First-principles data

LDA run on Ta2Te in P4/nmm finished: bulk modulus = 77 GPa
an estimate of Ce³⁺'s light (r2SCAN+U ΔSCF and a learned potential's force constants, scaled to measurement) run on GaY3O6 in Cmc21 finished: predicted energy of the 5d–4f luminescence of Ce³⁺ = 2.56 eV
r2SCAN+DMFT at 600 K with a fixed double counting, paramagnetic run on MnNi7 in Fm-3m, double counting: fixed, kelvin: 600 finished: charge gap of the paramagnetic DMFT solution = 0.0 eV, largest long-time local moment (z component, paramagnetic DMFT) = 3.48 Bohr magnetons, largest single-axis instantaneous local moment from dynamical mean-field theory = 3.65 Bohr magnetons
r2SCAN run on Ga2Pd8Te in Imma finished: magnetic moment per atom = 0.00 Bohr magnetons per atom
PET-MAD, on structures that it relaxed and DFT didn't run on (1 2 1) MoLaO3 surface in Pnma (remark: on (121), next to La, Mo and O) finished: activation energy for dissociative chemisorption of N2(g) (ML potential energies and geometries) = 2.52 eV, N2 dissociation barrier from the adsorbed state, with energies and relaxed structures from a machine-learned interatomic potential = 4.11 eV, ETS for N2 dissociation (relaxed and evaluated with an ML potential) = 2.52 eV
r2SCAN+rVV10 run on (0 0 1) tetragonal MgBa2Si2O7 surface (remark: about 3.3 eV more on a face of like energy) finished: E_vac − E_CBM (semilocal DFT) = -1.81 eV, semilocal ionization energy = 3.35 eV
r2SCAN run on Pd3Ba2 in Cmce finished: shear modulus μ = 18 GPa, tensile modulus = 49 GPa
r2SCAN run on Ti2Be3Zn in P63/mmc, (20-21) surface finished: surface energy γ = 2.28 J/m²
a hydrogen-like model (on r2SCAN+rVV10's band mass) run on Cd8Te7Se in F-43m, substitutional Ga impurity at the Cd site (remark: a hydrogen-like estimate) finished: EC − ED (HSE06) = 0.01 eV, deepest defect level from the nearest band edge (HSE06) = 0.01 eV
r2SCAN+rVV10 run on AgYBaSe3 in Cmcm finished: calculated density = 5.92 g cm⁻³, energy relative to competing phases = -22 meV per atom, cohesive energy per atom = 4.79 eV per atom
r2SCAN run on ErPt5 in P6/mmm, (11-20) surface finished: surface energy γ = 1.55 J/m²
r2SCAN run on (1 5 1) Cu5Ge2 surface in Cmcm finished: E_vac − EF = 4.76 eV